F/Si(100) at a coverage of 13.5 atoms/nm² (starting from the clean p(2×2) buckled-dimer surface), one impact of a neutral 25 eV H atom, incident along the normal, on a line that passes 0.72 Å from F 1.0 Å above the top and 1.81 Å from Si 0.2 Å below the top, slab at 0 K, depths below the host's highest atom, negative above it by r2SCAN molecular dynamics (remark: the slab is thin for this impact; one trajectory, not a mean) => projectile depth at 44.7 fs 12.76 Å
hydroxylated α-Al2O3(0001) surface with 15.3 bridging OH groups per nm², band of the O-H stretch of OH bonded to two Al (one mode per cell) at the reacting site after the step O-SiMe3* + TiCl4 → O-TiCl3* + SiMe3Cl (earlier: SiMe3(NMe2) binds at O-H and loses NMe2 as HNMe2), 1.4 nm² cell by GGA-PBEsol (remark: not checked against measurements; the product may have lower forms) => IR band intensity per simulation cell (electric field along the surface normal) 14 km/mol
reaction of Ga(CH3O)F2 with CH3OH to form Ga(CH3O)2F and HF in the gas phase by ωB97X-D3(BJ) => 298 K reaction entropy at 1 bar -24.1 J/(mol K), reaction zero-point energy change ΔE_ZPE -6.2 kJ mol⁻¹
low-cristobalite SiO2(101) (single-silanol coverage: 4.9 nm⁻²), band of the skeletal bend at N bonded to two C and Hf (mixed with the Hf-N stretch of N bonded to two C and Hf; bend of OH bonded to Hf and Zr; one mode per cell) at the reacting site after the step Zr-O-H* + Hf(NMe2)4 → Zr-O-Hf(NMe2)3* + HNMe2 (earlier: ZrCl4 binds at O-H and loses Cl as HCl, then H2O replaces the grafted group's Cl with OH, releasing HCl (three times)), 1.6 nm² cell by r2SCAN+rVV10 (remark: the product may have lower forms) => assigned motion's contribution to the vibrational band 27 %
hexagonal zirconium (Zr) (P63/mmc, hexagonal), substitutional Mg on the Zr site at a prismatic ⟨a⟩ edge dislocation, Burgers vector 1/3⟨11-20⟩, line along [0001], glide plane (1-100), one defect per 10.2 Å of line by RPBE on PBEsol geometries (remark: the same calculation in r2SCAN missed its lab check in other metals) => defect–dislocation interaction energy, with attraction counted as positive 0.13 eV
CH3CH2CH2CH adsorbed on Co/Si-terminated CoSi2(110) by r2SCAN+rVV10//rev-vdW-DF2 (remark: the same calculation in rev-vdW-DF2 missed its lab check) => formation energy referenced to gas-phase CH4 and H2 2.27 eV
clean Pd(111), ordered monolayer of the thiol C12H26S (R-SH → RS* + ½ H2, R = dodecyl), 3.81 molecules per nm², 1 per cell by optB88-vdW on rev-vdW-DF2 geometries (remark: not checked against measurements; r2SCAN+rVV10's magnetism here may be an artefact) => ΔE_rxn per molecule (vs uncoated surface + gas, negative if favourable) -2.95 eV
amorphous In-Ga-Zn-O (In:Ga:Zn = 1:2:1), Ga atom (bonded to 4 O; 3.60 Å from the defect) at an O vacancy holding one H (charge +1; as H on metal; the missing O was bonded to 1 In and 2 Ga; nearest metals Ga at 1.6 Å, Ga at 2.8 Å, In at 2.8 Å, In at 2.9 Å and Zn at 3.2 Å) by LAK on r2SCAN geometries (remark: such values missed their lab check; a learned potential made the glass) => gallium-71 quadrupolar coupling C_Q 31.8 MHz
4H-silicon carbide (P63mc, hexagonal), P–vacancy complex (P_C–v_Si), 4H polytype, charge -3, C3v symmetry, atom: the defect's P, with 3 Si as neighbours by r²SCAN => on-site force constant along the stiffest axis (all other atoms fixed) 20.4 eV/Å², middle eigenvalue of the on-site force-constant matrix with all other atoms held fixed 20.2 eV/Å², on-site force constant along the softest direction (all other atoms fixed) 12.2 eV/Å²
F-terminated monoclinic HfO2(001) (7.6 bridging F/nm²), Cl atom (bonded to B, and to Hf of the surface) of intact adsorbed BCl3, coverage 0.95 per nm² by PBEsol ΔSCF on r2SCAN+rVV10 geometries (remark: its lab check passed, but had no case like this; one of several forms of this termination; the surface is metastable, as it has a lower form; partly dissociated, with a bond stretched by over 18%) => Cl 2p3/2 binding energy (referenced to the vacuum level of the adsorbate-free surface, calibrated to one measured line) 204.41 eV
SiH3CH3* → SiH2CH3* + H* on the Si-terminated tetragonal MoSi2(112) surface with 4.0 N(CH3)2/nm² preadsorbed, 1.24 nm² cell by rev-vdW-DF2 (remark: not checked against measurements) => surface reaction energy ΔE, each adsorbate in its own cell -0.34 eV
cubic Y2O3 (Ia-3), Al on Y's site next to Hf on Y's site, charge 0, spin 1/2, on the Y site with 6 O at a mean 2.28 Å and the Y site with 6 O at a mean 2.28 Å, about C1 symmetry, nucleus: Y with 6 O at 2.30 to 2.36 Å, 3.77 Å from the atom with the most spin by r2SCAN on HSE06 geometries => spin-up minus spin-down electron count in the atom's Voronoi cell 0.152 electrons